Calculated properties

W(110) (clean surface), reaction Mo(NtBu)2(NMe2)2 → Mo(NtBu)2(NMe2)* + NMe2* (Mo(NtBu)2(NMe2)2 = bis(tert-butylimido)bis(dimethylamido)molybdenum) at a full inhibitor layer of 3-hexyne (bound by hexyne → C6H9* + ½ H2; 3.4 per nm²), 1.48 nm² surface unit cell / r²SCAN+rVV10 / length of the reacting Mo–N bond in the transition-state structure 2.95 angstrom / length of the reacting N–W bond in the transition-state structure 2.26 angstrom
O at the Σ7 (111) twist grain boundary in fcc Cu, at interstitial sites, 0.86 atoms nm⁻² of solute / r2SCAN meta-GGA (remark: the solute changed the boundary's structure) / nearest-neighbour O–Cu spacing (minimum) 2.00 angstrom / O solute Bader net charge -1.14 e / solute-induced expansion normal to the boundary (relative to the clean boundary) 0.04 angstrom
the gas-phase ion-pair formation e⁻ + SnF4(OH2) → SnF4⁻ + H2O⁺ + e⁻ / PBE0-D3(BJ)//ωB97X-D3(BJ) (remark: not checked against measurements) / thermodynamic threshold energy at 0 K 10.59 eV
Si, defect pair of Te at a substitutional site and Au at a substitutional site (TeSi–AuSi), spin magnetic moments of 1 and 0 μB in charge states 0 and -1, respectively / HISS (remark: such values missed their lab check) / relaxation energy in charge state 0, from the equilibrium geometry of charge state -1 0.17 eV / dimensionless Huang–Rhys coupling constant S for the defect relaxing in charge state 0 from its charge -1 geometry 10 / energy of the effective phonon mode at charge 0, 1D configuration coordinate for the 0/-1 transition 16 meV / relaxation energy in charge state -1, from the equilibrium geometry of charge state 0 0.15 eV / dimensionless Huang–Rhys coupling constant S for the defect relaxing in charge state -1 from its charge 0 geometry 9.6 / energy of the effective phonon mode at charge -1, 1D configuration coordinate for the 0/-1 transition 16 meV
dissociation of TiCl$_2$(NH$_2$) into TiCl(NH$_2$) and Cl in the gas phase / PBE0-D3(BJ)//ωB97X-D3(BJ) (remark: not checked against measurements) / bond cleavage energy at 0 K 4.80 eV
freestanding (001)-oriented ZrO$_2$ thin film 6 cation layers thick, cut from the ferroelectric orthorhombic Pca2_1 phase, polar axis ∥ c, biaxial strain ε = -1.5%, 1 × (OH⁻ on the +P face, H⁺ on the −P face) added per 26 Å² surface cell / LDA on r²SCAN+rVV10 geometries (remark: not checked against measurements; rough, as the bare film leaves this phase) / reaction energy ΔE per +/− charge pair deposited on the surfaces of the adsorbate-free slab, with H$_2$O as reactant (negative if downhill) -1.833 eV
dissociation of adsorbed CH$_3$CHCH into adsorbed CH$_3$CCH and H on Rh(111) / rev-vdW-DF2 / C-H bond length in the transition state (breaking bond) 1.46 angstrom / magnitude of the imaginary vibrational wavenumber at the saddle point, slab kept rigid 640 cm⁻¹ / net atomic Bader charges summed over the adsorbate in the transition state -0.21 e / ZPE correction to E$_a$,fwd -0.10 eV
H$_2$O$_2$* → 2 OH* on Ni(111) / RPBE//rev-vdW-DF2 (remark: not checked against measurements) / ΔE$_r$ (each adsorbed species calculated separately) -3.12 eV
fluorinated ($\bar{1}$11)-oriented slab of monoclinic ZrO$_2$ with 18.0 × 10¹⁴ fluorine atoms per cm², reaction Zr(OCH3)4* → Zr vacancy + Zr(OCH3)4(g) at a top Zr atom (originally bonded to already come out onto the surface, 6.4 Å from its site, and has 6 F), reconstructed surface, 1.33 nm² cell / RPBE//r²SCAN+rVV10 (remark: not checked against measurements; includes a rearrangement of the surface; the surface has many rebuilt forms, and lower ones may exist; the surface is metastable, as it has a lower form) / etch product desorption energy 0.21 eV
an α-In2Se3-type monolayer of In2Se3, at +2% biaxial strain, uniform polarization reversal at fixed lattice, starting with the fourfold metal below and sixfold above, s is the path length over all atoms / r²SCAN+rVV10 (remark: not checked against measurements) / electric potential of the vacuum above relative to the vacuum below at s = 0.27 Å -1.33 V / electric potential of the vacuum above relative to the vacuum below at s = 0.55 Å -1.28 V / electric potential of the vacuum above relative to the vacuum below at s = 0.83 Å -1.21 V / electric potential of the vacuum above relative to the vacuum below at s = 1.12 Å -1.12 V / electric potential of the vacuum above relative to the vacuum below at s = 1.4 Å -0.97 V / electric potential of the vacuum above relative to the vacuum below at s = 1.69 Å -0.79 V
isolated neutral He–In diatomic system, lowest potential curve found, separated-atom asymptote set to zero / scalar-relativistic r²SCAN (remark: not checked against measurements) / energy relative to the separated atoms at R = 0.07 Å 11401.3 eV / energy relative to the separated atoms at R = 0.1 Å 6611.5 eV / energy relative to the separated atoms at R = 0.125 Å 4562.0 eV / energy relative to the separated atoms at R = 0.15 Å 3318.3 eV / energy relative to the separated atoms at R = 0.2 Å 1970.2 eV / energy relative to the separated atoms at R = 0.25 Å 1280.0 eV
Pt (space group #225), solute element Ag at the (111)-oriented free surface, unreconstructed stepped (332) surface with 12.8 Å wide terraces separated by close-packed, {111}-microfaceted B steps, one Ag every 8.3 Å along the step direction / r²SCAN+rVV10 on rescaled PBEsol geometries (remark: not checked against measurements) / energetic preference for the best step site over the best terrace site (positive for accumulation at steps) 0.27 eV / ΔE$_{step}$ per unit step length (Ag, terrace → step) -33 meV/Å / log₁₀(θ$_{step}$/θ$_{terrace}$) for the most favorable step and terrace sites in the dilute Boltzmann limit at 25 °C 4.6 / log₁₀(θ$_{step}$/θ$_{terrace}$) for the most favorable step and terrace sites in the dilute Boltzmann limit at 200 °C 2.9 / log₁₀(θ$_{step}$/θ$_{terrace}$) for the most favorable step and terrace sites in the dilute Boltzmann limit at 400 °C 2.0